First-principles data

According to r²SCAN+rVV10, the band of the antisymmetric Si-H stretch of SiH3 bonded to Ge (2 modes per cell) at the reacting site after the step SiH3Cl(g) → SiH3* + Cl* (at the two atoms of one dimer (bare Ge and bare Ge)) on H/Si(001)-(2×1) (fully covered apart from the reacting sites) (2.4 nm² cell) (remark: the product may have lower forms) has an average interatomic distance in the bonds that stretch of 1.483 Å and an interatomic force constant along the bond axis, from the Cartesian Hessian of 16.9 eV/Å².
According to DFT (PBEsol), the band of the symmetric C-H stretch of CH3 bonded to N (2 modes per cell) at the reacting site after the step O-H* + O-Hf(C5H5)(NMe2)2* → (O)2Hf(C5H5)(NMe2)* + HNMe2 (earlier: HfCp(NMe2)3 binds at O-H and loses NMe2 as HNMe2) on amorphous SiO2 with 4.1 OH per nm² (1.5 nm² cell) (remark: one small patch, and a learned potential made the glass; the product may have lower forms) has an average interatomic distance in the bonds that stretch of 1.111 Å.